Computed values

1. Nb₂W₂S₅TeSe₂ (Pm): PBE+D3(BJ) mixing enthalpy with respect to Pm Nb₂W₂S₅Se₃ and Pm Nb₂W₂S₅Te₃ -5.682 meV/atom